thermal ALD process for MoSi$_{2}$ with a MoI$_{4}$ dose, then a SiH$_{3}$CH$_{3}$ dose, on Mo/Si-terminated tetragonal MoSi$_{2}$(110), doses: 10 Pa for 2 s then 100 Pa for 10 s, with 5 s purges / a mean-field microkinetic model on r²SCAN+rVV10//rev-vdW-DF2 (worse than guessing on published processes) (remark: this model missed its lab check; growth from the precursor alone may be false; saturation is unsure, as dense layers rebuild the surface; no growth of MoSi2, with solid C favoured; that may be false, as this functional puts deposition too far uphill) / net Mo growth per cycle at 100 °C 0.00 atoms/nm² / net Si growth per cycle at 100 °C 0.00 atoms/nm² / net Mo growth per cycle at 200 °C 0.00 atoms/nm² / net Si growth per cycle at 200 °C 0.00 atoms/nm² / net Mo growth per cycle at 300 °C 0.00 atoms/nm² / net Si growth per cycle at 300 °C 0.00 atoms/nm²